Computed values

We ran PBEsol on Y₃Au₂Ga (space group P4/mmm, No. 123) and found that its average DOS within approximately ±0.2 eV of the Fermi level is 0.604 states/eV per atom, its Hill-averaged shear modulus GH is 35.08 GPa, its Hill-averaged Young's modulus is 92.73 GPa, its elastic tensor component C11 is 124.1 GPa, its elastic tensor component C12 is 65.49 GPa and its elastic tensor component C13 is 70.35 GPa.
When FrAuS (space group Cmcm) is calculated with r2SCAN+D3(BJ)-ATM (remark: without LO-TO splitting), the highest Γ-point phonon frequency is 346 cm⁻¹.
We ran PBEsol on ZrVNb2N4 (space group P3m1) and found that its resistivity ρ at 300 K is 28.9 μΩ cm.
When B₅P₂AsBi₂ (space group C2, No. 5) (under 5 GPa pressure) is calculated with PBEsol (remark: without LO-TO splitting), the highest Γ-point phonon frequency is 776 cm⁻¹.